chlorine–tin neutral-atom pair in isolation, lowest electronic state found, head-on collision, by centre-of-mass energy
functional: scalar-relativistic LDA
remark: not checked against measurements
distance of closest approach at 1000 eV: 0.581 Å
distance of closest approach at 3000 eV: 0.3921 Å

manganese–tantalum neutral-atom pair in isolation, lowest electronic state found, head-on collision, by centre-of-mass energy
functional: scalar-relativistic ωB97M-V
remark: not checked against measurements
distance of closest approach at 300 eV: 0.835 Å
distance of closest approach at 1000 eV: 0.631 Å
distance of closest approach at 3000 eV: 0.4564 Å

lithium–zirconium neutral-atom pair in isolation, lowest electronic state found, head-on collision, by centre-of-mass energy
functional: scalar-relativistic ωB97M-V
remark: not checked against measurements
distance of closest approach at 1 eV: 1.875 Å
distance of closest approach at 3 eV: 1.576 Å
distance of closest approach at 10 eV: 1.258 Å
distance of closest approach at 30 eV: 1.000 Å
distance of closest approach at 100 eV: 0.719 Å
distance of closest approach at 300 eV: 0.500 Å

an isolated pair of neutral Ca and Xe atoms, lowest electronic state found, head-on collision, by centre-of-mass energy
functional: scalar-relativistic CCSD(T)
remark: not checked against measurements
distance of closest approach at 1000 eV: 0.611 Å
distance of closest approach at 3000 eV: 0.4193 Å

silver–iodine neutral-atom pair in isolation, lowest electronic state found, head-on collision, by centre-of-mass energy
functional: scalar-relativistic ωB97M-V
remark: not checked against measurements
distance of closest approach at 1 eV: 1.980 Å
distance of closest approach at 3 eV: 1.894 Å
distance of closest approach at 10 eV: 1.718 Å
distance of closest approach at 30 eV: 1.497 Å
distance of closest approach at 100 eV: 1.229 Å
distance of closest approach at 300 eV: 0.988 Å

germanium–ruthenium neutral-atom pair in isolation, lowest electronic state found, head-on collision, by centre-of-mass energy
functional: scalar-relativistic MP2
remark: not checked against measurements
distance of closest approach at 30 eV: 1.325 Å
distance of closest approach at 100 eV: 1.089 Å

an isolated pair of neutral Cs and Re atoms, lowest electronic state found, head-on collision, by centre-of-mass energy
functional: scalar-relativistic Hartree-Fock
remark: not checked against measurements; lacks spin-orbit coupling, which matters here
distance of closest approach at 3 eV: 2.509 Å
distance of closest approach at 10 eV: 1.954 Å
distance of closest approach at 30 eV: 1.622 Å
distance of closest approach at 100 eV: 1.300 Å

sodium–rhenium neutral-atom pair in isolation, lowest electronic state found, head-on collision, by centre-of-mass energy
functional: scalar-relativistic CCSD(T)
remark: not checked against measurements
distance of closest approach at 300 eV: 0.745 Å
distance of closest approach at 1000 eV: 0.529 Å
distance of closest approach at 3000 eV: 0.364 Å